{"compound": "Ti4Pd4Zn", "space_group": "I4/mmm, no. 139", "system": "neutral Pd vacancy, 27-atom supercell, referenced to the pure elements", "method": "PBEsol", "energy of formation [eV]": 2.48}
{"compound": "Nb5Mo4Cu", "space_group": "P4/mmm, no. 123", "system": "neutral antisite Cu on the Mo sublattice (8-fold site), 40-atom supercell, referenced to the pure elements", "method": "PBEsol", "energy of formation [eV]": 0.90}
{"compound": "Sc3NbPd12", "space_group": "P4/mmm", "system": "neutral Pd vacancy (site 3 of 5), 32-atom cell, from the pure elements", "method": "r2SCAN+D3(BJ)-ATM", "energy of formation [eV]": 2.13}
{"compound": "YRu2Ga2B", "space_group": "P4/mmm", "system": "neutral Ru-on-Ga antisite, 24-atom cell, from the pure elements", "method": "r2SCAN", "energy of formation [eV]": 2.31}
{"compound": "Zr6C3O2", "space_group": "C2/m", "system": "neutral C vacancy (site 1 of 2), 33-atom cell, from the pure elements", "method": "LDA", "remark": "doubtful: it includes the strain energy of another functional's geometry", "energy of formation [eV]": 2.92}
{"compound": "Fe4PdNi7", "space_group": "P-1, no. 2", "system": "neutral Fe vacancy (next to 3 Fe and 9 Ni), 24-atom supercell, referenced to the pure elements", "method": "vdW-DF-cx", "remark": "doubtful: it includes the strain energy of another functional's geometry", "energy of formation [eV]": 2.05}
{"compound": "TiNbCo4Al2", "space_group": "P-4m2, no. 115", "system": "neutral antisite Al on the Ti sublattice, 32-atom supercell, referenced to the pure elements", "method": "TM", "remark": "doubtful: it includes the strain energy of another functional's geometry", "energy of formation [eV]": -0.16}
{"compound": "Mg5Ag6Al", "space_group": "C2/m, no. 12", "system": "neutral Mg vacancy (site 1 of 3), 24-atom supercell, referenced to the pure elements", "method": "r2SCAN", "energy of formation [eV]": 1.31}
{"compound": "CaCu7O12", "space_group": "Im-3, no. 204", "system": "neutral N at an interstitial site, 40-atom supercell, referenced to the pure elements", "method": "PBEsol", "energy of formation [eV]": 1.69}
{"compound": "CsCaMnCl6", "space_group": "C2, no. 5", "system": "neutral Cu at an interstitial site, 27-atom supercell, referenced to the pure elements", "method": "HSE06", "remark": "doubtful: it includes the strain energy of another functional's geometry", "energy of formation [eV]": -1.75}
{"compound": "LaPt6Ga4", "space_group": "P-6m2", "system": "neutral La-on-Ga antisite (9-fold site), 33-atom cell, from the pure elements", "method": "PET-OMat-S (machine-learned potential)", "remark": "doubtful: the cell, or its vacuum, may be too small for this result", "energy of formation [eV]": 1.13}
{"compound": "SrAlSi2", "space_group": "P-3m1, no. 164", "system": "neutral H at an interstitial site, 32-atom supercell, referenced to the pure elements", "method": "r2SCAN", "energy of formation [eV]": 0.07}
{"compound": "YTlGeBr6", "space_group": "P312, no. 149", "system": "neutral native Br interstitial, 27-atom supercell, referenced to the pure elements", "method": "PBEsol", "energy of formation [eV]": 0.23}
{"compound": "Ga6AlN7", "space_group": "Cm", "system": "neutral N vacancy (site 5 of 7), 28-atom cell, from the pure elements", "method": "r2SCAN", "energy of formation [eV]": 4.14}
{"compound": "Ga2AlSb3", "space_group": "Cm", "system": "neutral Sb vacancy (next to 1 Al and 3 Ga), 36-atom cell, from the pure elements", "method": "MS1", "remark": "doubtful: it includes the strain energy of another functional's geometry", "energy of formation [eV]": 3.03}
{"compound": "La2Pt4Ga3Si", "space_group": "P-4m2, no. 115", "system": "neutral antisite Pt on the Ga sublattice (5-fold site), 30-atom supercell, referenced to the pure elements", "method": "r2SCAN", "energy of formation [eV]": 1.05}